r²SCAN+D3(BJ) predicts that TaNb<sub>2</sub>S<sub>6</sub> (space group Cm, #8) has an average distance from Ta to its 6 nearest neighbors of 2.462 angstrom and an average distance from Nb to its 6 nearest neighbors of 2.474 angstrom.